DFT results

| crystal | symmetry | case | method | remark | result |
|---|---|---|---|---|---|
| ZrAu | P4/nmm | (101) facet, 12.2 Å film | r2SCAN | - | mean distance to the nearest neighbour 2.851 Å; distance between the film's outermost nuclei 11.51 Å; shortest distance between two atoms 2.817 Å |
| Hf3Ni2Si4 | C2/m | As replacing Si (3-fold site), 1 in 12 | LDA | - | density of states within about 0.4 eV of the Fermi level 0.391 states/eV per atom |
| Pd8Ag | I4/mmm | (100) facet, 8.3 Å film | PBEsol | - | density of states within about 0.2 eV of the Fermi level 1.952 states/eV per atom |
| Pt5Ni4Cu | P4/mmm | (110) facet, 3.8 Å film | PBEsol | - | density of states within about 0.2 eV of the Fermi level 1.592 states/eV per atom; spin polarisation near the Fermi level -47.72 %; largest spin moment on one atom 0.821 μB |
| AuSbS2 | P-1 | (100) surface, 10.7 Å film | HSE06 | doubtful: it includes the strain energy of another functional's geometry | surface energy 0.09 J/m2 |
| Au6In3Sb2 | P21/c | - | PET-OMat-S (machine-learned potential) | - | volume 22.7 Å³/atom |
| Bi2Sb2S3Te3 | - | two-dimensional (2D) nanosheet | LAK | - | electron affinity 4.34 eV |
| TaW3SSe7 | Cm | - | rMGGAC | doubtful: a reported test of magnetic order or of stability may not show what is said of it | density of states within about 0.4 eV of the Fermi level 0.242 states/eV per atom |
| InAl2As3 | Cc | (010) facet, 12.3 Å film | HSE06 | - | calculated band gap 1.73 eV |
| Fe3Ir8 | C2/m | (100) facet, 12.2 Å film | HSE06 | - | net moment 1.07 μB/atom |
| ZrNiGe half-Heusler | - | - | PBEsol | - | bulk modulus 152 GPa |
| Ga2Al5N7 | C2/m | (001) surface, 12.8 Å film | SCAN+rVV10 | - | calculated smallest direct gap 2.187 eV |